DFT results

HSE06 hybrid DFT gives Co on Mg's site in MgO (Fm-3m) (charge +1) a separation between the cobalt atom and each of its 6 nearest oxygen atoms of 1.98 Å and a Co–O bond-stretching stiffness for each of the 6 O atoms closest to Co of 3.9 eV/Å². PBE0-D3(BJ)//ωB97X-D3(BJ) predicts that the reaction CFClBrI(g) + e⁻ → CFClBr⁻(g) + I(g) (remark: not checked against measurements) has a thermochemical threshold at 0 K of -0.24 eV. ωB97M-V/SMD//B3LYP-D4 predicts that the third transition state in the aqueous cleavage of the Si-O bond of Si(OSi(OH)3)(OH)2-OSi(OH)3 (a cluster model of SiO2) by HF2⁻ (3 further explicit waters, etchant at 1 mol/L, associative path; at this point: Si-O breaks) has a WBI of the Si–O bond to the leaving group of 0.19, an IAO net charge q(Si) of the central atom of 1.96 e and a charge of the departing O atom in the intrinsic atomic orbital basis of -0.88 e. PBE0-D3(BJ)//ωB97X-D3(BJ) gives the reaction TiCl3(OSiH3)(g) + e⁻ → TiCl2(OSiH3)⁻(g) + Cl(g) (remark: not checked against measurements) a thermochemical threshold at 0 K of 2.29 eV.